Calculated properties

TiRb₃Cl₆ [R-3]; HISS; largest spin moment on one atom: 0.893 μB
M-type gadolinium orthotantalate; r2SCAN+SOC; largest spin moment on one atom: 6.699 μB; largest orbital moment on one atom, in size: 0.007 μB